Q: What does transition-state theory on r²SCAN+rVV10 give for MoO2Cl2 adsorbed on a full inhibitor layer of aniline (bound by aniline → C6H6N* + ½ H2; 2.7 per nm²) on bare W(110) (1.48 nm² cell, gas at 10 Pa) (remark: not checked against measurements; with estimated vibrations)?
A: The log10 of the equilibrium fractional coverage by the intact molecule at 400 °C, ignoring reactions is 0.0.